compound	symmetry	theory	result
Ra2UTiO6	I4/mmm	r²SCAN+U shifted to the HSE06 gap	refractive index at 589 nm (across c) 2.35; refractive index at 589 nm (along c) 2.16
C$_{9}$H$_{6}$CoN$_{6}$O$_{2}$	C2/m	r²SCAN+rVV10 shifted to the HSE06 gap	refractive index at 589 nm (nearly perpendicular to the bc plane) 1.78; refractive index at 589 nm (along b) 1.87; refractive index at 589 nm (at 10° from c) 2.01
Cs$_{2}$IrTe$_{3}$O$_{12}$	C2/m	r²SCAN shifted to the HSE06 gap	refractive index at 589 nm (along b) 1.97; refractive index at 589 nm (at 22° from a) 2.05; refractive index at 589 nm (at 13° from c) 2.24
MgZrTeO$_{6}$	P-31c	r²SCAN shifted to the HSE06 gap	refractive index at 589 nm (across c) 1.99; refractive index at 589 nm (along c) 1.85
C17H14O6S	P-1	r²SCAN+rVV10 shifted to the HSE06 gap	refractive index at 589 nm (at 44° from a) 1.60; refractive index at 589 nm (at 43° from c) 1.90; refractive index at 589 nm (at 6° from b) 2.04
NiSnOS	P-1	r²SCAN shifted to the HSE06 gap	refractive index at 589 nm (at 30° from a) 3.74; refractive index at 589 nm (at 30° from b) 3.99; refractive index at 589 nm (at 26° from c) 4.76
YBi7Ti6O24	P1	r²SCAN shifted to the HSE06 gap	refractive index at 589 nm (along b) 2.39; refractive index at 589 nm (nearly perpendicular to the ab plane) 2.41; refractive index at 589 nm (at 4° from a) 2.45
NaMnScTe$_{3}$	Cmcm	r²SCAN+rVV10 shifted to the HSE06 gap	refractive index at 589 nm (along a) 4.63; refractive index at 589 nm (along b) 3.30; refractive index at 589 nm (along c) 4.26